Calculated properties

- half-Heusler ZrIrSb, (111) face: r2SCAN+rVV10 (remark: may be polar) specific surface energy 2.02 J m-2
- Y2Zr2O7 (space group Ama2): HSE06 calculated electronic band gap 5.28 eV
- YHf2ZrN4 (space group P63/mmc), (10-11) surface: r²SCAN specific surface energy 2.12 J m-2
- Cs2TeO3 (space group P321): r²SCAN compression modulus 21 GPa